Calculated properties

| compound | space group | functional | computed onset energy in excess of the band gap E_g [eV] | energy at which direct absorption first reaches 10 per micrometre [eV] | direct absorption coefficient at 589 nm [per μm] | ideal solar cell efficiency η (thickness L = 0.5 μm, direct absorption) [%] |
|---|---|---|---|---|---|---|
| triclinic RbMnCr2O8 | #2 | r²SCAN+U shifted to the HSE06 gap | 0.08 | 2.73 | 0.00 | 4.7 |